Simulation summary

ωB97M-V//ωB97X-D3(BJ) predicts that the polar dissociation of an isolated MgCl(NCO) molecule to Mg(NCO)⁺ and Cl⁻ by electron impact (remark: not checked against measurements) has a thermochemical threshold energy at 0 K of 8.93 eV.

r2SCAN with semicore states gives an In atom (bonded to 5 O at 2.03 to 2.22 Å) in amorphous indium gallium zinc oxide with an atomic ratio of In:Ga:Zn = 1:1:2 (defect-free, quenched sample 3) (remark: such values missed their lab check, which had only other elements; a learned potential made the glass) a quadrupole coupling C_Q of ¹¹⁵In of 381 MHz.

DD-r2SCAN gives the point defect $\mathrm{Co_{Ge}}$ in α-germanium (net spin 2 μB at charge -1 and 3 μB at charge -2) (remark: depends on the cell's size; this level is far from its measurements) a transition level above valence band (-1/-2) of 0.34 eV and a transition level below conduction band (-1/-2) of 0.37 eV. In the lab, Ge (Fd-3m) shows a defect level above the valence band of 0.25 eV (for Co, acceptor, second of three levels) and a defect level below the conduction band of 0.325 eV (for Co, substitutional, double acceptor (-/2-), apparent activation energy, DLTS).

r2SCAN+rVV10 + harmonic transition-state theory on rescaled r2SCAN geometries and vibrations predicts that O migration by the interstitial mechanism in Au in Fm-3m (remark: the same calculation in r2SCAN missed its lab check on diffusivities; most of the impurity would be trapped at vacancies, so a measured diffusivity would be lower) has a log10 of the diffusivity in m²/s (100 °C) of -13.5, a log10 of the diffusivity in m²/s (400 °C) of -10.3, a log10 of the diffusivity in m²/s (800 °C) of -8.8, an activation energy of diffusion (Arrhenius slope at 400 °C) of 0.54 eV and a log10 of the diffusion prefactor D0 in m²/s (400 °C) of -6.3.

r2SCAN+rVV10 predicts that wurtzite ZnO containing 8.33 at.% beryllium relative to total cations ((0001) film at 0% biaxial strain, one quasi-random Zn44Be4O48 cell) (remark: the same calculation in HSE06 missed its lab check) has a calculated band gap (counting any defect levels) of 1.47 eV.

G₀W₀@r2SCAN + r2SCAN+rVV10 relaxation energies gives the point defect $\mathrm{Cl_{i}}$ in In$_{3}$AlAs$_{4}$ in No. 215 (an ordered alloy) (remark: a lower state may be missing; spin-orbit coupling matters here, and is left out; not converged with the cell's size; not checked against measurements) a transition level above valence band (+1/-1) of 0.89 eV.

HSE predicts that substitutional Ni on the Se site in freestanding 1T-PtSe$_{2}$ monolayer (remark: may be a broken-symmetry spin state; such sites, shapes and spins missed their lab check) has a net spin moment (charge 0) of 0.0 μB.

ωB97M-V with measured sublimation enthalpies and rev-vdW-DF2's formation energy of the solid predicts that the reaction Ru(Me-amd)2(CO)2(g) + 6 Al(C2H5)3(g) → RuAl6(s) + 2 CH3CHNCH3(g) + 13 C2H4(g) + 6 C2H6(g) + 2 CO(g) + 2 NH3(g) (Me-amd: N,N'-dimethylacetamidinate) (remark: this method missed its lab check) has a reaction enthalpy at 298 K of 4.36 eV.

B2GP-PLYP-D3(BJ)//ωB97X-D3(BJ) gives gaseous MoH (name: molybdenum monohydride) (remark: not checked against measurements; a ground state's spin is unsure; spin-contaminated) an adiabatic electron affinity of 0.41 eV and an anion vertical detachment energy of 0.41 eV.

HSE06 ΔSCF predicts that a Si atom (bonded to 4 C at 1.84 to 1.91 Å; 1.8 Å from the defect's centre; 1.1 Å into the 4H-SiC from the interface) at a C dangling bond (backed by three Si) (charge 0; spin moment 1 μB; 1.4 Å into the 4H-SiC from the interface) in a stack of SiO$_{2}$/4H-SiC(1$\bar{1}$00) stack (remark: atoms' shifts narrowly missed their lab check; one small model of the interface; the mean of any spin-split line; the frozen core made Si's shifts 12% too large in test molecules) has a core-level Si 2p binding-energy shift (relative to the same atom without the defect) of -0.05 eV.

ωB97M-V//ωB97X-D3(BJ) gives the gas-phase dissociative ionization e⁻ + BH2(OtBu) → BH(OtBu)⁺ + H + 2 e⁻ (remark: not checked against measurements) a thermochemical threshold energy at 0 K of 10.06 eV.

optB88-vdW//rev-vdW-DF2 gives NH* on Ru(10$\bar{1}$5) (1.35 nm² cell) a mean formation energy per adsorbate (0.7 per nm², against NH3(g) and H2(g)) of -0.66 eV, a mean formation energy per adsorbate (3.0 per nm², against NH3(g) and H2(g)) of -0.64 eV, a mean formation energy per adsorbate (5.9 per nm², against NH3(g) and H2(g)) of -0.51 eV, a mean formation energy per adsorbate (8.9 per nm², against NH3(g) and H2(g)) of -0.34 eV, a mean formation energy per adsorbate (11.8 per nm², against NH3(g) and H2(g)) of -0.12 eV and a mean formation energy per adsorbate (14.8 per nm², against NH3(g) and H2(g)) of 0.09 eV.

r2SCAN+rVV10 predicts that the polar Pca2₁ phase of Hf$_{0.5}$Zr$_{0.5}$O$_{2}$ with 6.25 cat.% Al and compensating vacancies on 1.56% of O sites ((001) film at 0% biaxial strain, one quasi-random Hf15Zr15Al2O63 cell, uniform polarization reversal with oxygen crossing the cation planes, through Pbcm) has a volume per cation site (at the transition state) of 32.55 Å³ and a calculated band gap (at the transition state) of 3.75 eV.

HISS predicts that interstitial F in amorphous In-Ga oxide (In:Ga = 1:2) (at a site where it rests at charge -1 as a fluoride ion, with F bonded to Ga at 1.99 Å, In at 2.17 Å, In at 2.26 Å, Fermi level at the conduction band minimum, against ½F2) (remark: a learned potential made the glass; not checked against measurements; one site in one model) has a formation energy (charge -1) of -3.61 eV.

PBEsol ΔSCF on r2SCAN+rVV10 geometries predicts that an O atom (bonded to 2 Si of the surface) of reacted MoO2Cl2 (split into Cl2HMoO (with H from the slab, on Ge) and O (on Si)) on (2×1)-reconstructed Si$_{0.5}$Ge$_{0.5}$(100) with each dimer atom capped by a single H (coverage 0.82 per nm²) (remark: not checked against measurements; one random arrangement of the alloy; other products may be lower) has a core-level O 1s binding-energy shift (relative to O bonded to Mo in gaseous MoO2Cl2) of -2.68 eV.

HSE gives $\mathrm{F_{C}}$-$\mathrm{P_{Si}}$ in 4H-silicon carbide in No. 186 (4H polytype, charge +1, spin 1/2, on the hexagonal site of Si and the quasi-cubic site of C, about C1 symmetry, nucleus: Si with 3 C at 1.86 to 1.88 Å, with the most spin) (remark: the isotropic part lacks core polarization) an isotropic ²⁹Si hyperfine coupling a of -421 MHz and an axial ²⁹Si hyperfine coupling b (A∥ = a + 2b) of -60.0 MHz.

transition-state theory on RPBE//r2SCAN+rVV10 predicts that the etch step (*O)SiF3 + H2O(g) → *OH + SiF3(OH)(g) (H2O breaking the last Si-O back bond; once the site has reacted with 2 HF) on α-cristobalite SiO2(101) with 4.9 single silanols per nm² (1.63 nm² cell) (remark: r2SCAN+rVV10 missed its lab check on barriers) has a log10 of the rate of crossing the barrier in s⁻¹ (from the gas at 1 Torr, per free site, 25 °C) of -17.2, a log10 of the rate of crossing the barrier in s⁻¹ (from the gas at 1 Torr, per free site, 250 °C) of -9.1, a log10 of the rate of crossing the barrier in s⁻¹ (from the gas at 1 Torr, per free site, 600 °C) of -4.7, a log10 of the rate constant of crossing the barrier in s⁻¹ (from the adsorbed state, 25 °C) of -9.3 and a log10 of the rate constant of crossing the barrier in s⁻¹ (from the adsorbed state, 250 °C) of 0.1.

GGA-PBEsol gives C15 LaRh2 in Fd-3m (r2SCAN structure) a mean Fermi velocity of 4.53 ×10⁵ m/s.

r2SCAN ΔSCF gives an O atom (neighbours Ga at 1.83 Å (which has 5 O), In at 2.10 Å (6 O), In at 2.15 Å (5 O)) in amorphous phase of InGaZnO$_{4}$ (3 K/ps quench) (defect-free, quenched sample 7) (remark: not checked against measurements; a learned potential made the glass) a core-level O 1s binding-energy shift (relative to its element's mean in the defect-free film) of -0.66 eV.

BEEF-vdW on rescaled rev-vdW-DF2 geometries gives Ta in place of one Mo atom 1.5 Å below the Si-terminated Mo3Si(110) surface (remark: the same calculation in rev-vdW-DF2 missed its lab check on pure metals) a substitution energy (Ta taken from solid Ta, Mo returned to solid Mo) of -0.18 eV and a segregation energy (from the like site 4.1 Å deep, negative if this site is favored) of -0.03 eV.

ωB97M-V/SMD//B3LYP-D4 with 12 explicit outer waters predicts that the aqueous equilibrium [Sr(H2O)9]²⁺ + C2H4O7P2⁴⁻ ⇌ [Sr(C2H4O7P2)(H2O)5]²⁻ + 4 H2O (ligand, in any protonation state: 1-hydroxyethane-1,1-diphosphonate) (remark: this method missed its lab check; the method's mean absolute error on like measurements is 1.8 log units) has a log10 of the binding constant at 25 °C of 9.3 and a standard Gibbs energy of reaction at 25 °C of -53.3 kJ/mol.

r2SCAN+rVV10 predicts that Si(100)-(2×1), with one OH and one H on each dimer, and every OH on the same side of the row, after replacing 1.7 OH per nm² by F (1.18 nm² cell) (remark: this method missed its lab check on level shifts) has a shift of the vacuum level from the unmodified surface (against the potential deep in the slab) of 0.49 eV.

LDA gives polar orthorhombic (Pca21) ZrO2 with Y on 12.5% of the cation sites and compensating vacancies on 3.12% of the O sites, with the dopants filling adjacent cation planes in turn, normal to the polar phase's a axis (stress-free, Zr28Y4O62 cell, lowest unconstrained path found for polarization reversal in 32 formula units) (remark: not checked against measurements; the polar phase is strongly distorted) a switching barrier of 4.0 meV per formula unit.

DD-PBE0 on HSE06 geometries gives a vacancy of O next to a vacancy of O in HfSiO4 in I41/amd (charge +1, spin 1/2, about C2v symmetry, nucleus: O with 1 Si at 1.65 Å and 2 Hf at 2.10 to 2.25 Å, 3.81 Å from the atom with the most spin, mean of 2 alike) (remark: the sign means little, as η is near 1) a quadrupole coupling eQVzz/h of ¹⁷O of 3.43 MHz.

DD-RSH-CAM predicts that the point defect $\mathrm{Si_{Te}}$ in rhombohedral germanium telluride (remark: a further charge may be stable; this method missed its lab check) has a highest stable charge of 0.00 e and a lowest stable charge of -2 e.

CCSD(T)//ωB97X-D3(BJ) gives gaseous Ru(allyl) (name: (allyl)ruthenium) (remark: not checked against measurements; a ground state's spin is unsure; lacks the spin-orbit correction) an adiabatic electron affinity of 0.48 eV.

ωB97M-V//PBE0-D3(BJ) predicts that the gas-phase reaction Zn(iPr)2 + H2O → Zn(iPr)(OH) + C3H8 (remark: not checked against measurements; the barrier from the reactants' complex may be much higher) has an activation enthalpy at 298 K (one step, from separated reactants) of 75.0 kJ/mol, a Gibbs energy of activation at 298 K and 1 bar (one step, from separated reactants) of 119 kJ/mol, a Gibbs energy of activation at 500 K and 1 bar (one step, from separated reactants) of 150 kJ/mol and a Gibbs energy of activation at 700 K and 1 bar (one step, from separated reactants) of 181 kJ/mol.

LAK on r2SCAN geometries predicts that an O atom (neighbours Ga at 1.89 Å (which has 4 O), Ga at 1.94 Å (4 O), In at 2.18 Å (5 O), Zn at 2.28 Å (4 O); 2.11 Å from the defect) at an O vacancy (charge +1; the missing O was bonded to 1 In, 1 Ga and 1 Zn; nearest metals Zn at 1.7 Å, Ga at 1.9 Å, In at 2.6 Å, Ga at 3.0 Å and Ga at 3.0 Å) in amorphous indium gallium zinc oxide with an atomic ratio of In:Ga:Zn = 1:3:2 (remark: a learned potential made the glass; this form is never the stable one in HSE06) has a net s spin on the atom (in its PAW sphere) of 0.008 electrons and a net p spin on the atom (in its PAW sphere) of 0.043 electrons.

RPBE//rev-vdW-DF2 predicts that Br atom transfer from adsorbed SiBr$_{2}$I to the Si-terminated (112) surface of tetragonal WSi$_{2}$, leaving SiBrI* (remark: the saddle is mainly another motion than the bond's breaking) has an activation barrier from the adsorbed reactant of 0.39 eV.

scalar-relativistic CCSD(T) predicts that the isolated neutral Zn–Tc diatomic system (lowest electronic state found, relative to the separate atoms) (remark: not checked against measurements) has an interaction energy (0.7 Å apart) of 585.0 eV, an interaction energy (0.8 Å apart) of 343.3 eV, an interaction energy (0.9 Å apart) of 211.6 eV, an interaction energy (1 Å apart) of 134.2 eV, an interaction energy (1.1 Å apart) of 86.23 eV and an interaction energy (1.2 Å apart) of 55.96 eV.

HSE06-D3//r2SCAN+rVV10 gives atomic F adsorbed on AlN(10-10), with one F on each top Al and one H on each top N (coverage 1.08 per nm²) (remark: not checked against measurements; a bond of the surface opens) an adsorption energy (negative if bound) of -1.43 eV and an adsorption energy (against half a free F2 molecule) of -0.66 eV.

LAK on r2SCAN geometries gives an O atom (of a hydroxyl; neighbours Zn at 2.02 Å (which has 5 O), Zn at 2.19 Å (4 O), In at 2.21 Å (5 O); H at 0.978 Å; 0.98 Å from the defect) at interstitial H (charge +1; as a hydroxyl; nearest metals Zn at 2.3 Å, Ga at 2.5 Å, In at 2.7 Å, Zn at 2.8 Å and Ga at 3.0 Å) in amorphous indium gallium zinc oxide with an atomic ratio of In:Ga:Zn = 1:2:1 (remark: such values missed their lab check; a learned potential made the glass; includes a lasting rearrangement of the glass) a quadrupole coupling C_Q of ¹⁷O of -5.71 MHz and a field-gradient asymmetry η of 0.66.